{"compound": "Rb2PuSnSe4", "space_group": "P2/m", "method": "r²SCAN+rVV10", "calculated min. direct gap [eV]": 0.35, "calculated E_g^SOC [eV]": 0.17}
{"compound": "Ag4GeO4", "space_group": "P-1", "method": "hybrid DFT (HSE06)", "calculated min. direct gap [eV]": 1.06, "calculated E_g^SOC [eV]": 0.97, "calculated spin-orbit-corrected direct band-gap energy [eV]": 1.04}
{"compound": "Tl3Ho2PuS6", "space_group": "C2/m", "method": "hybrid DFT (HSE06)", "remark": "4f levels left out", "calculated min. direct gap [eV]": 2.55}
{"compound": "PtAuF6", "space_group": "C2/c", "method": "hybrid DFT (HSE06)", "calculated min. direct gap [eV]": 2.00, "calculated E_g^SOC [eV]": 1.99}
{"compound": "Na2TlAg3Br6", "space_group": "C2/m", "method": "hybrid DFT (HSE06)", "calculated min. direct gap [eV]": 3.70, "calculated E_g^SOC [eV]": 3.02, "calculated spin-orbit-corrected direct band-gap energy [eV]": 3.55}
{"compound": "Gd(TeO3)Br", "space_group": "Pnma", "method": "hybrid DFT (HSE06)", "calculated min. direct gap [eV]": 4.97, "calculated E_g^SOC [eV]": 4.87}
{"compound": "K2GdF6", "space_group": "P-62m", "method": "hybrid DFT (HSE06)", "calculated min. direct gap [eV]": 0.65}
{"compound": "Na4Ra3P4", "space_group": "Immm", "method": "hybrid DFT (HSE06)", "calculated min. direct gap [eV]": 1.10, "calculated E_g^SOC [eV]": 0.97, "calculated spin-orbit-corrected direct band-gap energy [eV]": 1.05}
{"compound": "K3PbCu2F9", "space_group": "P-3m1", "method": "hybrid DFT (HSE06)", "calculated min. direct gap [eV]": 2.66}
{"compound": "Ba3Er4O9", "space_group": "R32", "method": "GW (G₀W₀@r²SCAN)", "remark": "4f levels left out", "calculated min. direct gap [eV]": 5.24, "renormalisation factor Z at the valence-band maximum": 0.77, "QP weight at the CBM": 0.84}
{"compound": "LaBi2IO8", "space_group": "Cmmm", "method": "hybrid DFT (HSE06)", "calculated min. direct gap [eV]": 2.44, "calculated E_g^SOC [eV]": 2.05, "calculated spin-orbit-corrected direct band-gap energy [eV]": 2.28}
{"compound": "LiNpTi2O8", "space_group": "C2/m", "method": "hybrid DFT (HSE06)", "calculated min. direct gap [eV]": 2.60, "calculated E_g^SOC [eV]": 2.23, "calculated spin-orbit-corrected direct band-gap energy [eV]": 2.26}